Within DFT-r2SCAN, NiBe₅B₂ (No. 140) is found to have a total solar absorptance of a smooth, flat surface of 34 %, a −ε1/ε2 at 633 nm of 0.43, a reflectivity R(λ = 633 nm) of 60 %, a light transmittance τv of a layer of thickness 10 nm under daylight illumination of 30 %, a polarised reflectance contrast ΔR at 633 nm of 3 points and an intermediate principal plasma energy normalized to the largest of 1.